amorphous As18Ge36Te46
functional: r²SCAN+rVV10
remark: a learned potential made the glass
average Born effective charge of As: -0.03 e
average Born effective charge of Ge: 1.93 e
average Born effective charge of Te: -1.51 e